Simulation summary

(111) surface of silicon with one H atop every top-layer Si atom, etch step (*Si)SiH3 + H2O(g) → *SiH + SiH3(OH)(g) (H2O breaking the last Si-Si back bond), cell area 1.15 nm² | r2SCAN+rVV10 (remark: not checked against measurements) | E_ads before reaction (negative = bound) -0.13 eV | overall reaction energy, separated reactants to separated products -0.50 eV | reaction energy from the separated reactants to the adsorbed products, before desorption -0.68 eV | desorption energy of the gaseous reaction product 0.19 eV